DFT results

Q: What does HSE06 give for Sn$_{2}$Pb$_{5}$GeTe$_{2}$Se$_{6}$ (space group Cm) (remark: doubtful: it includes the strain energy of another functional's geometry)?
A: The mixing energy relative to SnGe$_{3}$TeSe$_{3}$ and SnPb$_{3}$TeSe$_{3}$ in the Pm structure is -33.93 meV per atom.